Computed values

4H-SiC, gadolinium-for-carbon substitution (Gd_{C}), 4H polytype, quasi-cubic (k) C site, charge +2, 1 unpaired electron, Gd relaxed off the site, no free-carrier scattering, 1e20 defects/cm³, averaged over directions by r2SCAN + T-matrix and Boltzmann transport (remark: this method missed its lab check on dopants that give free carriers; the defect's scattering is probably a little low; leaves out scattering by the defect's spin or reorientation; may not be converged in the phonon mesh) => lattice thermal conductivity κ_L at 300 K including only the force-constant perturbation of the defect 138 W/m-K